{"compound": "amorphous SiO2 with 4.1 OH per nm²", "system": "reaction Mo(cht)(CO)3 → Mo(cht)(CO)2* + CO (Mo(cht)(CO)3 = tricarbonyl(cycloheptatriene)molybdenum) at a full inhibitor layer of trimethoxy(propyl)silane (bound by Si(nPr)(OMe)3 + H* → SiC5H13O2* + CH4O; 2.8 per nm²), 1.45 nm² cell, gas at 10 Pa", "method": "transition-state theory on rev-vdW-DF2//r²SCAN+rVV10", "remark": "not checked against measurements; a structure isn't fully relaxed; from a constrained structure, not a true saddle; one patch of a glass that a learned potential made; the slab has a lower form; with estimated vibrations", "log10 of the rate constant of the reaction from the adsorbed state in s⁻¹ (250 °C)": -35.9}
{"compound": "bare Mo(110)", "system": "reaction [O]* + MoO2Cl2 → Cl* + [O]MoO2Cl* at a full inhibitor layer of pivalic acid (bound by tBuCOOH → C5H9O* + O* + ½ H2; 2.6 per nm²), 1.54 nm² cell, gas at 10 Pa", "method": "transition-state theory on rev-vdW-DF2//r²SCAN+rVV10", "remark": "not checked against measurements; from a constrained structure, not a true saddle; the top may be a constrained point on the way into the layer; with estimated vibrations", "log10 of the rate constant of the reaction from the adsorbed state in s⁻¹ (400 °C)": 9.9}
{"compound": "OH-terminated amorphous Al2O3 (7.2 OH nm⁻²)", "system": "reaction O-H* + MoCl5 → O-MoCl4* + HCl at a full inhibitor layer of aniline (bound by aniline + OH* → C6H6N* + H2O; 4.5 per nm²), less one molecule per cell,, 1.11 nm² supercell, gas pressure 10 Pa", "method": "transition-state theory on HSE06-D3(BJ)//r²SCAN+rVV10", "remark": "not checked against measurements; a surface atom is drawn up, over an unknown barrier; an unconfirmed saddle; one patch of a glass that a learned potential made; the slab has a lower form; with estimated vibrations", "log10 of the rate constant of the reaction from the adsorbed state in s⁻¹ (400 °C)": -2.5}
{"compound": "AlN(0001) with every outermost Al atom capped, 75% by NH2 and 25% by NH3", "system": "reaction Ru(acac)2(CO)2 → Ru(acac)2(CO)* + CO (Ru(acac)2(CO)2 = bis(acetylacetonato)dicarbonylruthenium), 1.00 nm² supercell, gas pressure 10 Pa", "method": "transition-state theory on ωB97M-V//r²SCAN+rVV10", "remark": "r2SCAN+rVV10 missed its lab check on sticking probabilities; crowded by its periodic images; the polar slab has an unscreened field; with estimated vibrations", "log10 of the rate constant of the reaction from the adsorbed state in s⁻¹ (250 °C)": -5.2}